DFT results

Task: estimate the optB88-vdW//rev-vdW-DF2 result for CH3CH2CH2CH2* dissociation to CH3CH2CHCH2* + H* at the (100) surface of iridium (remark: the same calculation in rev-vdW-DF2 missed its lab check).
Answer: ETS − EIS, with the adsorbed reactant as initial state 0.32 eV

Q: What does optB88-vdW//rev-vdW-DF2 give for breakdown of CNH2 already adsorbed on Si-terminated Mo5Si3(110) into NH2* and adsorbed C (remark: the same calculation in rev-vdW-DF2 missed its lab check)?
A: The ETS − EIS, with the adsorbed reactant as initial state is 1.80 eV.

Q: What does r2SCAN+rVV10//rev-vdW-DF2 give for C2H5* dissociation to C2H4* + H* on the RuAl(110) surface exposing both Al and Ru (remark: the same calculation in rev-vdW-DF2 missed its lab check; the slab's lower magnetic state isn't used)?
A: The ETS − EIS, with the adsorbed reactant as initial state is 0.11 eV.

Q: What does RPBE//rev-vdW-DF2 give for the reaction Rh(EtCp)(chd)* → Rh(EtCp)* + chd* on Rh(111) precovered with 5.7 NH per nm² (1.57 nm² cell, chd: 1,3-cyclohexadiene) (remark: the path may rise further; a lower path may have been missed; only an estimate, as no saddle converged; the reactant is unbound in this method, so this means little)?
A: The ETS − EIS, with the adsorbed reactant as initial state is 1.83 eV.

Task: estimate the r2SCAN+rVV10//rev-vdW-DF2 result for the surface reaction ZrHCl3* → ZrCl3* + H* on aluminum-terminated D023-ZrAl3(110) (remark: the same calculation in rev-vdW-DF2 missed its lab check).
Answer: ETS − EIS, with the adsorbed reactant as initial state 0.78 eV

Q: What does RPBE//rev-vdW-DF2 give for the reaction Mo((CH3)3CN)2(N(CH3)2)2* → Mo(CH3C(CH2)(CH3)N)((CH3)3CN)(N(CH3)2)2* + H* on Mo(321) precovered with 5.4 CO per nm² (1.67 nm² cell) (remark: the reactant is unbound in this method, so this means little)?
A: The ETS − EIS, with the adsorbed reactant as initial state is 0.72 eV.

Task: estimate the optB88-vdW//rev-vdW-DF2 result for the reaction Ru(dmpd)* → Ru* + dmpd* on Ru(10-15) precovered with 13.3 O per nm² (1.35 nm² cell, dmpd: 2,4-dimethylpentadienyl) (remark: the same calculation in rev-vdW-DF2 missed its lab check on clean surfaces' barriers; the surface itself rearranges; the layer rearranges into a higher form than its reference, and a lower one may exist; the search may have missed a lower arrangement of the layer; only an estimate, as no saddle converged).
Answer: ETS − EIS, with the adsorbed reactant as initial state 2.99 eV

Q: What does rev-vdW-DF2 give for adsorbed Si3H8 splitting into adsorbed SiH3SiH2 and adsorbed SiH3 on the Si-terminated (10-12) facet of NbSi2, precovered with 7.8 CH3O nm⁻² (A = 1.53 nm²) (remark: this method missed its lab check on clean surfaces' barriers; the surface itself rearranges; an adsorbed state may be short-lived; it may split as it lands; only an estimate, as no saddle converged)?
A: The ETS − EIS, with the adsorbed reactant as initial state is 2.63 eV.

Task: estimate the r2SCAN+rVV10//rev-vdW-DF2 result for CH3CHCH2* → CH3CHCH* + H* on the Si/Ti-terminated C54-TiSi2(131) surface (lattice parameters a < b < c) (remark: the same calculation in rev-vdW-DF2 missed its lab check).
Answer: ETS − EIS, with the adsorbed reactant as initial state 0.86 eV and transition-state energy referenced to the vapor-phase reactant -0.58 eV

Task: estimate the r2SCAN+rVV10//rev-vdW-DF2 result for SiBr2CH3* → CH3* + SiBr2* on the Si-terminated HfSi(210) surface (b < c < a) (remark: the same calculation in rev-vdW-DF2 missed its lab check).
Answer: ETS − EIS, with the adsorbed reactant as initial state 1.52 eV

Task: estimate the r2SCAN+rVV10//rev-vdW-DF2 result for the reaction Al(C2H5)(acac)* → Al(acac)* + C2H5* on Al/Cu-terminated θ-CuAl2(101) (acac: acetylacetonate) (remark: the same calculation in rev-vdW-DF2 missed its lab check).
Answer: ETS − EIS, with the adsorbed reactant as initial state 0.79 eV

Q: What does RPBE//rev-vdW-DF2 give for the reaction Co(EtCp)2* → Co(cyclo[C(CHCH3)CHCHCHCH])(EtCp)* + H* on Si-terminated CoSi2(111) precovered with 5.4 Cl per nm² (A = 1.49 nm²) (remark: includes a transfer of charge that depends on the cell, and is probably overstated)?
A: The ETS − EIS, with the adsorbed reactant as initial state is 1.47 eV.

Task: estimate the r2SCAN+rVV10//rev-vdW-DF2 result for the reaction Al(iPr-amd)* → Al* + iPr-amd* on Al-terminated NiAl(100) (iPr-amd: N,N'-diisopropylacetamidinate) (remark: the same calculation in rev-vdW-DF2 missed its lab check).
Answer: ETS − EIS, with the adsorbed reactant as initial state 0.72 eV

Q: What does r2SCAN+rVV10//rev-vdW-DF2 give for dissociation of adsorbed CF into C* and F* on Pt(111) (remark: the same calculation in rev-vdW-DF2 missed its lab check)?
A: The ETS − EIS, with the adsorbed reactant as initial state is 1.78 eV.

Task: estimate the rev-vdW-DF2 result for the reaction HfCpCl* → Hf(Cp)* + Cl* on Hf/N-terminated HfN(100) (remark: this method missed its lab check).
Answer: ETS − EIS, with the adsorbed reactant as initial state 1.19 eV

Q: What does RPBE//rev-vdW-DF2 give for the elementary step CHCNH2* → CHCNH* + H* on the Al/Cu-terminated η2-CuAl(001) surface, with cell axes ordered b < c < a?
A: The ETS − EIS, with the adsorbed reactant as initial state is 1.73 eV and the transition-state energy referenced to the vapor-phase reactant is -0.23 eV.